Q: What does WC give for Al3Co4Ge (Pmmm) (under uniaxial strain of -2% in the [001] direction)?
A: The calculated band gap is 0.00 eV.

Task: estimate the PET-OMat-S (machine-learned potential) result for Au2Hf (I4/mmm).
Answer: V/N 18.7 Å³ per atom

Task: estimate the PET-OMat-S (machine-learned potential) result for HfTi5C2 (Pm).
Answer: Voigt–Reuss–Hill shear modulus 50.53 GPa, E_Hill 134.0 GPa, Voigt-Reuss-Hill Poisson ratio ν_VRH 0.327, aggregate compressional wave velocity V_P 5.701 km/s, transverse wave speed c_T in a polycrystalline solid 2.894 km/s and Debye temperature from elastic wave velocities 389.8 K

Task: estimate the r2SCAN+rVV10 result for Mo2Pt2Se5Te3 (P3m1) (remark: doubtful: the average over energy may be far from the value at the Fermi level itself, and can even change the other way).
Answer: density of states within about 0.4 eV of the Fermi energy 0.425 states/eV per atom

Task: estimate the PBEsol result for CdCr2O8Sr (I-4m2).
Answer: V/N 14.0 Å³ per atom

Q: What does HSE06 give for Al2Cu4GaInS8 (Amm2)?
A: The calculated smallest direct gap is 1.984 eV.

Q: What does MACE-MPA-0 (machine-learned potential) give for BiO4Sc (Cmmm)?
A: The lowest ω_opt(Γ) (< 0 if imaginary) is 117.6 1/cm.

Task: estimate the r2SCAN result for hexagonal close-packed La.
Answer: density of states within about 0.2 eV of the Fermi energy 1.911 states/eV per atom, avg. Fermi velocity v_F 3.550 10⁵ m/s, Voigt–Reuss–Hill shear modulus 10.53 GPa, E_Hill 27.64 GPa, elastic stiffness coefficient c11 40.62 GPa and elastic stiffness coefficient c12 14.47 GPa
As measured, La (dhcp, P63/mmc) has a shear modulus of 14.9 GPa and a Young's modulus of 38 GPa.